Calculated properties

| Compound | Space group | System | Functional | Remark | Result |
|---|---|---|---|---|---|
| tetragonal P42/nmc Hf₀.₅Zr₀.₅O₂ co-doped with La on 6.25% of cation sites and H on 3.12% of anion sites | - | 0 GPa, Hf₁₅Zr₁₅La₂O₆₂H₂ quasirandom supercell, single configuration | DFT (LDA) | not checked against measurements | calculated band gap (counting any defect levels) 3.82 eV |
| dissociation of adsorbed SiI₂N(CH₃)₂ into adsorbed SiIN(CH₃)₂ and I on Mo/Si-terminated tetragonal MoSi₂(110) | - | - | harmonic transition-state theory on RPBE//rev-vdW-DF2 | an adsorbate has partly split; no saddle was found on the path | log10 of the forward rate constant in s⁻¹ (200 °C) 9.6; log10 of the forward rate constant in s⁻¹ (300 °C) 10.0; log10 of the forward rate constant in s⁻¹ (400 °C) 10.3; log10 of the backward rate constant in s⁻¹ (300 °C, per site at unit coverages) 13.1 |
| YF₃ bulk phase | Pnma | etch reaction YF3(s) + 2 CO(g) → YF3(CO)2(g) | HSE06-D3(BJ)//r2SCAN+rVV10 | only r2SCAN+rVV10 has a lab check's verdict | overall reaction energy per atom removed 3.54 eV |
| Si dangling-bond defect backed by Ge, O and Si, one each, near the interface of HfO₂/SiO₂ on Si₀.₇₅Ge₀.₂₅(001) strained to Si | - | 0.6 Å into the Si0.75Ge0.25 from interface 1, the upper (001) face of Si0.75Ge0.25 against SiO2, total charge 0, reaction: Si-H + H2S → Si-SH + H2 | RPBE | one path at one site in one model; an end point may not be fully relaxed; the products have a lower arrangement; not checked against measurements | reverse barrier 2.16 eV |